DFT results

According to HSE06, Sc(NH3)2Cl3 (space group P-1) has a calculated E_gap of 5.51 eV. According to r2SCAN+U, h-FeScO3 has a calculated E_gap of 1.97 eV. According to r2SCAN, La2Mg17 (space group P63/mmc, No. 194) has a calculated E_gap of 0.00 eV. According to HSE06, RbBeP (space group C2/m, No. 12) has a calculated E_gap of 2.71 eV. At the HSE06 level, KLiRuCl6 (space group P-31c, No. 163) shows a calculated E_gap of 1.78 eV. At the r2SCAN+rVV10 level, Rb3AlSb2 (space group Ibam) shows a calculated E_gap of 0.92 eV. At the HSE06 level, Rb2PdBr3Cl (space group Amm2) shows a calculated E_gap of 2.70 eV. At the HSE06 level, CaAgRhF6 (space group P42nm, No. 102) shows a calculated E_gap of 3.85 eV.